Computed values

We ran AM05 on L21 Ni2MnSn and found that its average DOS within approximately ±0.2 eV of the Fermi level is 0.646 states/eV per atom, its ⟨vF⟩ is 4.364 10⁵ m/s, its spin polarization near the Fermi level is -25.93 % and its largest on-site spin moment is 3.406 Bohr magnetons.
When Mo3ReS8 [P-6m2, #187] (-3.6% (0001) biaxial strain) is calculated with GFN1-xTB (tight binding) (remark: doubtful: it relaxed to a cell whose proportions differ from the given one's by over 8%), the average DOS within approximately ±0.4 eV of the Fermi level is 0.248 states/eV per atom, the strain energy Es is 29.24 meV/atom and the average in-plane stress (σxx + σyy)/2 (tensile > 0) is -7.555 GPa.
We ran GGA-PBEsol on Ru3Al [Fm-3m, #225] (at a pressure of 12 GPa) and found that its average DOS within approximately ±0.2 eV of the Fermi level is 0.954 states/eV per atom, its ⟨vF⟩ is 2.227 10⁵ m/s, its spin polarization near the Fermi level is 0.45 % and its largest on-site spin moment is 0.729 Bohr magnetons.
When ZrTaSnS6 [P3m1, #156] (at a pressure of 4 GPa) is calculated with LDA, the calculated E_gap is 0.00 eV.
We ran GGA-PBEsol on Na2MgZnAs2 [P-4m2, #115] (-2% (001) biaxial strain) and found that its cell length a is 4.138 angstrom, its unit-cell edge length c is 7.188 angstrom, its density is 3.853 g/cc, its average nearest-neighbour interatomic distance is 2.745 angstrom, its minimum first-shell distance around Zn is 2.609 angstrom and its first-shell Zn bond distance (max.) is 2.609 angstrom.
We ran PBEsol+D3(BJ)+SOC on a sheet of InTe and found that its E_vac − E_VBM is 4.91 eV.
When CoFeNi6 [Cmmm, #65] is calculated with MEAM (force field), the B0 is 190 GPa.
When NiSi [P63/mmc] (started as wurtzite) is calculated with GGA-PBE, the density is 4.648 g/cc, the average nearest-neighbour interatomic distance is 2.254 angstrom, the cell length a is 3.985 angstrom, the unit-cell edge length c is 4.508 angstrom and the minimum nearest-neighbour distance for Ni is 2.254 angstrom. As measured, NiSi (B31 (MnP type), Pnma) has a density of 5.86 g/cm³.
We ran PBE+D4 on In4Se3S [P3m1, #156] (remark: doubtful: it includes the strain energy of another functional's geometry) and found that its formation energy from the elements is -0.50 eV atom⁻¹.
When Ce2ZrO6 [Immm] is calculated with HSE03, the calculated direct gap Eg,dir is 3.317 eV.
We ran GFN1-xTB (tight binding) on Ge3C [R3m, #160] and found that its elastic stiffness coefficient c44 is 37.94 GPa, its ν (Hill average) is 0.360, its estimated Vickers hardness (empirical correlation) is 4.355 GPa, its isotropic aggregate VP is 5.069 km s⁻¹, its polycrystalline transverse sound velocity is 2.371 km s⁻¹ and its θD^el is 299.9 K.
When AlB5As6 [Amm2] (at 1 GPa) is calculated with PBE+D3(BJ), the cell length a is 6.821 angstrom, the lattice constant b is 3.448 angstrom, the unit-cell edge length c is 18.33 angstrom, the density is 4.088 g/cc, the average nearest-neighbour interatomic distance is 1.978 angstrom and the minimum first-shell distance around As is 1.883 angstrom.
We ran GGA-PBEsol on Nb2FeCo3 [P63/mmc, #194] and found that its formation energy from the elements is -0.21 eV atom⁻¹.
When a sheet of Sn2SeS3 (+0.75% biaxial strain in its plane) is calculated with HSE06@PBE, the E_vac − E_VBM is 7.08 eV.
When Ce3HfO8 [P4/mmm, #123] is calculated with HSE, the calculated direct gap Eg,dir is 3.652 eV.
We ran SevenNet-l3i5+D3(BJ) (machine-learned potential) on LaCu2AlO4 [C2/m, #12] and found that its G_Hill is 40.50 GPa, its E_Hill is 109.0 GPa, its ν (Hill average) is 0.346, its isotropic aggregate VP is 5.622 km s⁻¹, its polycrystalline transverse sound velocity is 2.726 km s⁻¹ and its θD^el is 382.1 K.
We ran PBE0@PBE on AlB3N4 [Imm2] (at 0.5 GPa) and found that its calculated E_gap is 4.54 eV.
When ZnSiN2 (zinc silicon nitride) [P-6m2, #187] is calculated with PBE+D3(BJ), the softest optical mode frequency at q = 0 (negative if unstable) is -223.5 cm-1.
We ran MACE-MPA-0 (machine-learned potential) on TaCr3Si4 [R3, #146] and found that its elastic stiffness coefficient c44 is 88.44 GPa, its ν (Hill average) is 0.297, its isotropic aggregate VP is 6.588 km s⁻¹, its polycrystalline transverse sound velocity is 3.539 km s⁻¹ and its θD^el is 494.2 K.
We ran SevenNet-l3i5 (machine-learned potential) on La2LuScO6 [P-6m2] (remark: without LO-TO splitting) and found that its highest optical phonon frequency at Γ is 594 cm-1.
We ran AM05 on Ni3Sb [P63/mmc, #194] and found that its calculated E_gap is 0.00 eV.
We ran r²SCAN on TaNb2N3 [C2/m, #12] and found that its cell length a is 13.73 angstrom, its lattice constant b is 3.094 angstrom, its unit-cell edge length c is 6.222 angstrom, its density is 10.47 g/cc, its average nearest-neighbour interatomic distance is 2.155 angstrom and its lattice angle β of the conventional cell is 101.0 degrees.
We ran GGA-PBE on wurtzite cadmium monosulfide [P63mc, #186] (at a pressure of 3 GPa) (remark: doubtful) and found that its static dielectric constant is 9.3. Measurements on CdS (P63mc) at ambient pressure find a static permittivity of 9.53 (single crystal, SAW substrate).
When NbSnTe4 [P3m1, #156] is calculated with LAK (remark: doubtful: it includes the strain energy of another functional's geometry), the formation energy from the elements is -0.07 eV atom⁻¹.